First-principles data

Compound	Symmetry	Method	Result
hexagonal LuAcBe2Si2	P63/mmc, hexagonal	r2SCAN	largest atomic moment 0.15 μB; magnetisation 0.09 T; size of the spin polarisation at Fermi level 30 %; lead of parallel spins over the best other order 35 meV per magnetic atom
tetragonal Mn2TlSbTe	P4/nmm, tetragonal	r2SCAN	volume 29.4 Å³ per atom
Ti2MoB4	Pmm2	r2SCAN	magnetic moment 0.00 μB per atom
monoclinic KLaSiSe4	P21, monoclinic	r²SCAN+rVV10	volume 28.8 Å³ per atom